crystal & case & functional & remark & result \\
\hline
α-cristobalite SiO2(101) with 4.9 single silanols per nm² & etch step (*CH2)2(*O)SiF + H2O(g) → (*CH2)2SiF(OH) + *OH (H2O breaking the Si-O back bond; CH2 in place of two of the site's O neighbours), 1.63 nm² cell & transition-state theory on r²SCAN+rVV10 & this method missed its lab check on barriers & log10 of the forward rate per vacant site (s⁻¹) from the gas at a reactant partial pressure of 1 Torr and 250 °C -9.6; log10 of the forward rate per vacant site (s⁻¹) from the gas at a reactant partial pressure of 1 Torr and 600 °C -5.0; common logarithm of the rate coefficient in s⁻¹ for crossing the barrier from the adsorbed state at 25 °C -18.5; common logarithm of the rate coefficient in s⁻¹ for crossing the barrier from the adsorbed state at 250 °C -5.6; common logarithm of the rate coefficient in s⁻¹ for crossing the barrier from the adsorbed state at 600 °C 1.2 \\
Cl-covered Ge(110) & reaction GeCl2(g) + Cl* → GeCl3* (insertion in a surface bond) at a surface Ge atom, 1.36 nm² cell & transition-state theory on HSE06-D3(BJ)//r²SCAN+rVV10 & not checked against measurements; includes the strain of a crowded layer & log10 of the rate in s⁻¹ per unoccupied site for gas-phase reactant at 1 Torr crossing the barrier at 300 °C -6.1; log10 of the rate in s⁻¹ per unoccupied site for gas-phase reactant at 1 Torr crossing the barrier at 400 °C -5.1; log10 of the rate in s⁻¹ per unoccupied site for gas-phase reactant at 1 Torr crossing the barrier at 500 °C -4.3; log10 of the rate coefficient in s⁻¹ for crossing the barrier out of the adsorbed state at 300 °C 1.1; log10 of the rate coefficient in s⁻¹ for crossing the barrier out of the adsorbed state at 400 °C 2.6; log10 of the rate coefficient in s⁻¹ for crossing the barrier out of the adsorbed state at 500 °C 3.7 \\
β-Si$_{3}$N$_{4}$(0001) with surface Si-H and NH densities of 6.0 and 6.0 nm⁻² & etch step (*N)2(*NH)SiH + HCl(g) → (*N)2(*NH)SiCl + H2(g) (HCl replacing H), 1.50 nm² cell & transition-state theory on HSE06-D3(BJ)//r²SCAN+rVV10 with a CCSD(T) cluster correction & r2SCAN+rVV10 missed its lab check on barriers & log10 of the forward rate per vacant site (s⁻¹) from the gas at a reactant partial pressure of 1 Torr and 25 °C -21.6; log10 of the forward rate per vacant site (s⁻¹) from the gas at a reactant partial pressure of 1 Torr and 250 °C -11.1; log10 of the forward rate per vacant site (s⁻¹) from the gas at a reactant partial pressure of 1 Torr and 600 °C -5.4; common logarithm of the rate coefficient in s⁻¹ for crossing the barrier from the adsorbed state at 25 °C -15.7; common logarithm of the rate coefficient in s⁻¹ for crossing the barrier from the adsorbed state at 250 °C -3.7 \\
Si(100)(2×1) with two H atoms per dimer (one on each Si) & etch step Br2(g) → Br (on a further Si and a further Si) + Br (on a further Si), with the surface's Si-Si parted (the first reaction of Br2 near the Si-Si back bond of (*Si)2SiBr2; once the site has reacted with 1 HBr), 1.18 nm² cell & transition-state theory on rev-vdW-DF2//r²SCAN+rVV10 & r2SCAN+rVV10 missed its lab check on barriers; a lower path may exist; another bond may react more easily & log10 of the forward rate per vacant site (s⁻¹) from the gas at a reactant partial pressure of 1 Torr and 25 °C 2.3; log10 of the forward rate per vacant site (s⁻¹) from the gas at a reactant partial pressure of 1 Torr and 250 °C 2.1; log10 of the forward rate per vacant site (s⁻¹) from the gas at a reactant partial pressure of 1 Torr and 600 °C 2.1; common logarithm of the rate coefficient in s⁻¹ for crossing the barrier from the adsorbed state at 25 °C 5.7; common logarithm of the rate coefficient in s⁻¹ for crossing the barrier from the adsorbed state at 250 °C 8.4; common logarithm of the rate coefficient in s⁻¹ for crossing the barrier from the adsorbed state at 600 °C 9.8 \\